First-principles data

Within r2SCAN meta-GGA, HfAg3F7 [Cm] (ε_[100] = -2.4%, uniaxial) is found to have an electron effective mass of 0.66 electron masses.
Within HSE06 hybrid DFT, CoZr2Si3 [P6_3/mmc] is found to have a theoretical band gap of 0.00 eV.
RuSrTeO6 [P312] was studied in mTASK, where its magnetic moment equals 0.22 μB per atom.
Within HSE06+D3, bromoform (CHBr3) [P6_3] (under 4.5 GPa) is found to have a change in volume of -27.12 %.
Within mBEEF, MoVPtS6 [Cm] is found to have a theoretical band gap of 0.00 eV.
2H-CuGaO2 [P63/mmc] (-1% uniaxial strain along [0001]) was studied in PBEsol+D3(BJ), where its theoretical band gap equals 0.99 eV. In the lab, unstrained CuGaO2 (phase not stated) shows an optical gap of 3.6 eV (direct absorption edge, at F and L points).
InScO3 [P2/m] was studied in mBJ (remark: doubtful), where its hole mass (harmonic mean over directions) equals 3.863 m_e.
Within HSE06 hybrid DFT, CuAu3 [P2_1/m] (remark: doubtful: it includes the strain energy of another functional's geometry) is found to have an energy relative to the Pmmn structure of -5.92 meV/atom.
Within mBEEF, CO2 [P4_2/mnm] (under 1 GPa) is found to have a theoretical smallest direct gap of 7.775 eV.
Within DD-r2SCANH, Ba4SiGe3N8 [P-4] is found to have a theoretical smallest direct gap of 4.278 eV.
CdSnSeTe [Amm2] was studied in rVV10, where its density of states within about 0.2 eV of the Fermi level equals 0.389 states/eV per atom and its mean Fermi velocity equals 6.016 10⁵ m/s.
Sn2MgPb2Se5 [R-3m] was studied in DFT (PBEsol), where its formation energy equals -0.61 eV per atom.